According to hybrid DFT (HSE06), 12.5 cat.% V-doped tetragonal HfO₂ (P42/nmc) with compensating vacancies on 3.12% of cation sites (fully relaxed Hf₂₇V₄O₆₄ supercell, one special quasi-random structure) (remark: not checked against measurements; the tetragonal cell is distorted, and is tetragonal only on average) has a theoretical band gap (counting any defect levels) of 3.76 eV.
At the HSE06 on r²SCAN+rVV10 geometries level, wurtzite Al0.75Sc0.25N with Y on 16.7% of the cation sites ((0001) film at 0% biaxial strain, one quasi-random Al28Sc12Y8N48 cell, uniform polarization reversal through the layered hexagonal structure) shows a theoretical band gap (at the transition state) of 2.37 eV.
According to rev-vdW-DF2, a 5-layer stack of WSe2 in AbA CaC AbA BcB CaC stacking (sites lettered from the bottom, anions in capitals) (remark: not checked against measurements) has a theoretical band gap of 1.03 eV.
According to HSE06 on r²SCAN+rVV10 geometries, Mg-V co-doped wurtzite AlN with 4.17% Mg and 2.08% V on the cation sites (fully relaxed Al₄₅Mg₂VN₄₈ supercell, one special quasi-random structure) (remark: this method missed its lab check) has a theoretical band gap (counting any defect levels) of 2.82 eV.